1. Ba3Co3(TeO6)(PO4)2 (P321): r²SCAN+U mean Bader charge (Ba) 1.67 e, mean Bader charge (Co) 1.40 e, mean Bader charge (P) 3.86 e, mean Bader charge (Te) 3.41 e, mean Bader charge (O) -1.45 e
2. triclinic C14H17N5 (P-1): r²SCAN+rVV10 mean Bader charge (C) 0.27 e, mean Bader charge (H) 0.10 e, mean Bader charge (N) -1.10 e
3. Ba2PdSi (R3m): r²SCAN+rVV10 mean Bader charge (Ba) 0.86 e, mean Bader charge (Pd) -1.02 e, mean Bader charge (Si) -0.70 e
4. monoclinic La3Al2Sn4 (C2/m): r2SCAN mean Bader charge (La) 1.35 e, mean Bader charge (Al) 0.45 e, mean Bader charge (Sn) -1.24 e